DFT results

hexagonal AlTa₂C (space group P6₃/mmc), Zr diffusion via vacancies, from substitutional Zr on the Al sublattice plus an Al vacancy, the most stable pair having Zr on an Ta site
functional: r²SCAN
Zr magnetic moment at the saddle point: 0 μ_B
relaxation volume at the saddle point: 7.6 Å³
closest Zr-Ta contact in the saddle-point configuration: 2.67 Å
closest Zr-Al contact in the saddle-point configuration: 2.69 Å